First-principles data

Task: estimate the r2SCAN+rVV10 result for the reaction Sb(CH3)3(g) → Sb(CH3)2* + CH3* (dissociative adsorption; Sb(CH3)2 goes to the In atom and CH3 to the P atom) at the two atoms of one dimer (bare In and bare P) on bare InP(001)(2×4) mixed-dimer surface (surface cell area 2.77 nm²).
Answer: transition-state interatomic distance of the Sb–In bond made in the reaction 2.83 angstrom, transition-state interatomic distance of the C–P bond made in the reaction 2.73 angstrom, TS bond length of the Sb–C bond that is cleaved 2.86 angstrom and lower bound on ν_imag at the transition state 413 cm-1